DFT results

crystal; case; functional; result
otherwise H-covered Si(001)-2×1, with its top layer of Ge; "reaction Ga(C2H5)2* → GaH(C2H5)* + C2H4(g) (β-hydride elimination; the group's β H atom goes to the Ga atom that bore the alkyl) at the two atoms of one dimer (Ge-Ga(C2H5)2 and Ge-H), A_cell = 2.36 nm²"; r²SCAN+rVV10; "outward dipole change Δμ per cell (TS − initial surface) 0.09 e Å; net Hirshfeld charge on the reacting Ga centre at the saddle point 0.24 e; net Hirshfeld charge on the reacting H centre at the saddle point -0.07 e; outward dipole moment change Δμ per cell after the reaction step, relative to the surface before it, excluding any gas-phase product -0.12 e Å"
H-terminated Ge(111) (one H per surface Ge atom); etch step (*Ge)GeH2Cl → *GeH + GeHCl(g) (GeHCl leaving), A_cell = 1.25 nm²; r²SCAN+rVV10; outward surface dipole change per cell from before to after the step, with any gas-phase product removed 0.17 e Å